crystal  symmetry  system  method  remark  result
orthorhombic Pt₆CoAl₂  Fmmm  -  EAM (force field)  -  elastic Debye temperature 277.8 K
rhombohedral Cu₂MoBr₆  R3̄  2D sheet, 1 ML  rVV10  -  work function 5.80 eV
W2Mo3S9Se  -  neutral S vacancy (site 8 of 9) in a sheet, 30-atom cell, from the pure elements  r2SCAN  -  formation energy 3.03 eV
cubic potassium metaniobate  Pm3̄m  -  mBJ  -  computed band gap 2.40 eV
InAl8  I4/mmm  (100) surface, 4.4 Å film  SevenNet-0 (machine-learned potential)  -  surface energy 0.73 J/m²
tetragonal BaYCuNiO₅  P4mm  Ag incorporated on the Cu sublattice, 1 out of 4  r2SCAN  -  density of states within about 0.4 eV of the Fermi level 0.271 states/eV per atom; spin polarisation near the Fermi level 50.38 %; net spin moment of the cell 3.685 μB; largest spin moment on one atom 1.146 μB
triclinic Hf₃Nb₄C₂N₅  P1  Se incorporated on the N sublattice (site 3 of 5), 1 out of 10  PBEsol  -  density of states within about 0.4 eV of the Fermi level 0.346 states/eV per atom
trigonal CrTi₂MoN₄  P3m1  (112̄0) face, d_slab = 5.6 Å  HSE06  doubtful: it includes the strain energy of another functional's geometry  surface energy 1.80 J/m²
CoNi₃Cu₂  -  slab model of the (0001) surface, thickness t ≈ 12 Å  r2SCAN  -  magnetic moment 0.57 μB per atom
orthorhombic LiCaAs  Pnma  (001) face, d_slab = 7.8 Å  HSE06  -  surface energy 0.83 J/m²
monoclinic Nb₉Te₄Se₂  C2/m  -  r2SCAN+D3(BJ)  -  energy of mixing from Nb3Te2 and Nb3Se2 in the I4/mmm structure 4.307 meV/atom
ZrHf2Se5S  Cm  -  rev-vdW-DF2  doubtful  electron effective mass 0.46 electron masses
NaGaGeO4  I-4  neutral F interstitial, 35-atom cell, from the pure elements  PBEsol+D3  doubtful: it includes the strain energy of another functional's geometry  formation energy -0.28 eV
Sc8P3S4O  R-3m  Te substituting for S (site 1 of 2), 1 in 8  r2SCAN  -  substitution energy 1.72 eV
cubic ScRhPtZn  F4̄3m  neutral Rh-on-Pt antisite, periodic cell with 32 atoms  r2SCAN  doubtful  density of states within about 0.4 eV of the Fermi level 0.278 states/eV per atom
triclinic SnGe₅S₃Te₃  P1  Al incorporated on the Ge sublattice (site 3 of 5), 1 out of 10  rev-vdW-DF2  doubtful: it includes the strain energy of another functional's geometry  substitution energy -0.35 eV
LaRh2O6  P-31m  -  SOGGA  -  formation energy -1.52 eV per atom
rhombohedral Mg₃La₂Zn₃  R3m  (112̄0) face, d_slab = 10.0 Å  PBEsol  -  surface energy 0.98 J/m²
monoclinic Pd₂SeS₃  P2₁  (100) face, d_slab = 5.8 Å  r2SCAN  -  mean distance to the nearest neighbour 2.207 Å; distance between the film's outermost nuclei 4.388 Å; shortest distance between two atoms 2.093 Å
tetragonal CsCuF₃  I4/mcm  -  r2SCAN  -  density of states within about 0.2 eV of the Fermi level 0.198 states/eV per atom
Rb4Na2BiAs  C2/m  -  PBEsol  -  transverse speed of sound in a polycrystal 1.464 km/s; elastic Debye temperature 143.1 K
monoclinic HfV₂O₆  C2/m  -  r2SCAN+D3(BJ)  -  magnetic moment 0.22 μB per atom
orthorhombic ZrTiCuAu₃  Imm2  -  BEEF-vdW  doubtful: it includes the strain energy of another functional's geometry  formation energy -0.34 eV per atom
AuSn4Sb2  C2/m  -  r2SCAN  -  shortest distance between two atoms 2.676 Å
tetragonal Sc₃Ir₂Zn  P4/mmm  (101) face, d_slab = 6.1 Å  HSE12  doubtful: it includes the strain energy of another functional's geometry  surface energy 2.13 J/m²
monoclinic Pd₂TeSe₂S  P2₁  -  PBEsol  -  volume 21.0 Å³ per atom
MgIrZn2  I4/mmm  (100) surface, 5.7 Å film  HSE06  -  work function 4.40 eV
tetragonal HfGaAl  P4/nmm  Si incorporated on the Ga sublattice, 1 out of 8  PBEsol  -  density of states within about 0.4 eV of the Fermi level 0.399 states/eV per atom
monoclinic Y₃Sc₇  C2/m  (110) face, d_slab = 9.0 Å  HISS  doubtful: it includes the strain energy of another functional's geometry  surface energy 1.15 J/m²
tetragonal ScZr₄N₄  I4/m  (001) face, d_slab = 6.8 Å  PBEsol  -  work function 2.55 eV
orthorhombic elemental gallium  Cmcm  (010) face, d_slab = 16.0 Å  HSE06  -  density of states within about 0.2 eV of the Fermi level 0.311 states/eV per atom
purple plague (gold dialuminide)  Fm3̄m  Rh incorporated on the Al sublattice, 1 out of 32  r2SCAN+SOC  doubtful  density of states within about 0.4 eV of the Fermi level 0.316 states/eV per atom